Simulation summary

Calculations on a (101)-oriented surface of Ba$_{3}$InP$_{3}$ (barium indium phosphide) (Pnma) (outermost layer Ba (out of Ba$_{2}$P), subsurface BaP (out of Ba$_{2}$P) and P, from the bulk band edges) with r2SCAN+rVV10 yield an electron affinity (EA) of 1.64 eV.

With DFT-r2SCAN, we obtain for a defect pair of a substitutional N dopant and a substitutional Si dopant in cubic diamond (carbon) a binding energy E$_{b}$ (> 0 is attractive) for N$_{\mathrm{C}}^{•}$ + Si$_{\mathrm{C}}^{×}$ -> (N$_{\mathrm{C}}$-Si$_{\mathrm{C}}$)$^{•}$ of 1.24 eV, a binding energy E$_{b}$ (> 0 is attractive) for N$_{\mathrm{C}}^{×}$ + Si$_{\mathrm{C}}^{×}$ -> (N$_{\mathrm{C}}$-Si$_{\mathrm{C}}$)$^{×}$ of 1.29 eV and a binding energy E$_{b}$ (> 0 is attractive) for N$_{\mathrm{C}}$′ + Si$_{\mathrm{C}}^{×}$ -> (N$_{\mathrm{C}}$-Si$_{\mathrm{C}}$)′ of 1.63 eV.

With r2SCAN+rVV10 with HSE06 band edges, we obtain for K on Cs's site in CsOH·3H2O (P21/c) (in the growth that favours it most) a defect formation energy ΔH$_{D}$,q (q = +1, E$_{F}$ = E$_{V}$) of -1.63 eV, a defect formation energy ΔH$_{D}$,q (q = 0, E$_{F}$ = E$_{V}$) of 0.26 eV and a defect formation energy ΔH$_{D}$,q (q = -1, E$_{F}$ = E$_{V}$) of 7.33 eV.

Calculations on a missing O atom in thallous formate (Pnna) with r2SCAN with HSE06 band edges yield an unpaired-spin count for q = +2 of 0.00, an unpaired-spin count for q = 0 of 0.00, an unpaired-spin count for q = -1 of 1 and an unpaired-spin count for q = -2 of 0.00.

With r2SCAN+rVV10, we obtain for V3WSe8 (Cm) a calculated monolayer energy gap of 0.37 eV, a calculated lowest single-layer direct bandgap of 0.42 eV and a calculated monolayer band gap with spin-orbit coupling of 0.31 eV.

Calculations on Y vacancy in tetragonal YOF (P4/nmm) with r2SCAN with HSE06 band edges yield a zero-phonon line (ZPL) for electron capture at q = -2 of 4.34 eV, a reorganisation energy λ for electron capture by a centre of charge -2 of 1.41 eV, an average vibrational quantum for electron capture by a centre of charge -2 of 49 meV, a lower bound on the electron–phonon coupling strength (Huang–Rhys S) for electron capture at defect charge -2 of 28.9, a classical electron capture barrier ΔE$_{b}$ (initial charge -2) of 1.53 eV and an emission peak energy for radiative electron capture in charge state -2 of 2.94 eV.

Calculations on a missing Li atom in LiCa$_{2}$C$_{3}$H (P4/mbm) (optimal growth conditions for forming the defect) with r2SCAN with HSE06 band edges yield an energy of defect formation with the Fermi level at the gap centre of 0.09 eV.

Calculations on a neutral missing Ni atom in MoSi2-type Ni$_{2}$Ta (Ni-rich) with DFT-r2SCAN yield a ΔE$_{f}$ without atomic relaxation of 2.02 eV and a net magnetic moment change Δμ of 0.0 μ_B.

With r2SCAN with HSE06 band edges, we obtain for Li replacing Zn in Zn$_{4}$P$_{6}$ON$_{12}$ (I$\bar{4}$3m) (chemical potentials set by the host's decomposition products) a defect formation energy ΔH$_{D}$,q (q = +1, E$_{F}$ = E$_{V}$) of 3.78 eV, a defect formation energy ΔH$_{D}$,q (q = 0, E$_{F}$ = E$_{V}$) of 2.86 eV and a defect formation energy ΔH$_{D}$,q (q = -1, E$_{F}$ = E$_{V}$) of 3.75 eV.

Calculations on the (001) surface of CaCo2Si2 (I4/mmm) (ending in half a plane of Ca over Si) with DFT-r2SCAN yield a surface relaxation Δz of the outer Ca atoms (relative to the slab center, outward positive) of -0.19 angstrom.

Calculations on a (011)-oriented surface of BaPdSi$_{2}$ (barium palladium silicide) (Pmmn) (outermost layer Ba, subsurface Si) with DFT-r2SCAN yield a surface energy of 1.04 J/m2.

Calculations on a Te-on-Ge antisite in GST-124 (R3m) (optimal growth conditions for forming the defect) with r2SCAN+rVV10 with HSE06 band edges (remark: further charges may be stable) yield an energy of defect formation with the Fermi level at the gap centre of 0.97 eV.

With r2SCAN+rVV10, we obtain for a (110)-oriented surface of SnGeS$_{3}$ (P2$_{1}$/c) (outermost layer Sn, subsurface S) a surface energy of 0.23 J/m2.

With r2SCAN+rVV10 with HSE06 band edges, we obtain for P replacing Si in stannite-type ZnCu$_{2}$SiTe$_{4}$ a zero-phonon line (ZPL) for electron capture at q = +1 of 0.63 eV, a reorganisation energy λ for electron capture by a centre of charge +1 of 0.12 eV, an average vibrational quantum for electron capture by a centre of charge +1 of 17 meV, a lower bound on the electron–phonon coupling strength (Huang–Rhys S) for electron capture at defect charge +1 of 7.0, a classical electron capture barrier ΔE$_{b}$ (initial charge +1) of 0.54 eV and an emission peak energy for radiative electron capture in charge state +1 of 0.51 eV.

Calculations on a neutral missing O atom in YBO$_{2}$Se (Cmc2$_{1}$) (Wyckoff 4a, (x, y, z) = (0, 0.03, 0.08), O-rich chemical potentials) with DFT-r2SCAN yield a defect formation energy of 5.60 eV.

Calculations on a (010)-oriented surface of Bi$_{2}$InS$_{4}$ (bismuth indium sulfide) (Pbam) (outermost layer S, subsurface Bi) with DFT-r2SCAN yield a surface relaxation Δz of the outer S atoms (relative to the slab center, outward positive) of 0.04 angstrom.